Compound; Case; Functional; Remark; Result
α-cristobalite SiO2(101) surface with 4.9 single silanol groups per nm²; "N atom (in C6H19HfInN3O2; bonded to 2 C and Hf; one of 2 alike) of the adsorbed product of the step In-O-H* + Hf(NMe2)4 → In-O-Hf(NMe2)3* + HNMe2 (earlier: InMe3 binds at O-H and loses Me as CH4, then H2O replaces the grafted group's Me with OH, releasing CH4 (twice)), coverage 0.61 × 10¹⁴ cm⁻²"; r2SCAN ΔSCF on r2SCAN+rVV10 geometries; "its lab check passed, but had no case like this; the product may have lower forms"; N 1s XPS binding energy referred to the vacuum level of the surface before adsorption and calibrated to a single measured peak 403.70 eV
β-Si3N4(0001) termination carrying 6.0 OH + 6.0 NH per nm²; "N atom (in C8H25HfN4; bonded to 2 C and Hf; one of 3 alike) of reacted Hf(NMe2)4 (turned into C8H25HfN4 (with H from the slab, on O)), coverage 0.67 × 10¹⁴ cm⁻²"; HSE06 ΔSCF on r2SCAN+rVV10 geometries; "its lab check passed, but had no case like this; the surface is metastable, as it has a lower form; other products may be lower"; "N 1s XPS binding energy referred to the vacuum level of the surface before adsorption and calibrated to a single measured peak 402.89 eV; ΔBE(N 1s) vs. the substrate peak -0.01 eV"
bare (100) face of TiN; "surface N atom (bonded to 5 Ti, and to Si of the adsorbate; 0.3 Å above the adsorbate-free surface's top heavy atom) beside the adsorbed product of the step SiMe3Cl → SiMe3* + Cl*, coverage 0.86 × 10¹⁴ cm⁻²"; PBEsol ΔSCF on r2SCAN+rVV10 geometries; "its lab check passed, but had no case like this; the product may have lower forms"; "binding energy of the N 1s photoemission line (zero at the Fermi level, calibrated using one measured line) 397.70 eV; ΔBE(N 1s) vs. the substrate peak 0.27 eV"
uncovered (0001) face of ruthenium; N atom (bonded to 2 H, and to 2 Ru of the surface) of intact adsorbed NH2, coverage 0.99 × 10¹⁴ cm⁻²; r2SCAN ΔSCF on r2SCAN+rVV10 geometries; -; binding energy of the N 1s photoemission line (zero at the Fermi level, calibrated using one measured line) 397.99 eV
OH-terminated m-HfO2(-111) (terminal OH: 2.3 nm⁻², bridging OH: 2.3 nm⁻²); "N atom (bonded to 2 C and Hf; accepting an H bond from O) of intact adsorbed Hf(NEtMe)4, coverage 0.76 × 10¹⁴ cm⁻²"; HSE06 ΔSCF on r2SCAN+rVV10 geometries; its lab check passed, but had no case like this; N 1s XPS binding energy referred to the vacuum level of the surface before adsorption and calibrated to a single measured peak 402.61 eV